First-principles data

Crystal & Space group & Method & Formation energy from the elements [eV per atom] \\
\hline
InGa3Al4Se8 & P3m1 & r2SCAN+D3(BJ) & -0.7 \\
ordered PbS₀.₂₅Se₀.₅Te₀.₂₅ & R3m & HSE06 & -0.6 \\